1. a Si dangling bond (backed by two C and one N) with As in place of the Si near the interface of nitrided SiO2 on 4H-SiC(11-20), 0.7 Å into the 4H-SiC from interface 2: DFT (r2SCAN) (remark: one site in one model; shallow levels aren't counted) stable net charge throughout the forbidden gap of the 4H polytype of SiC 0.00 e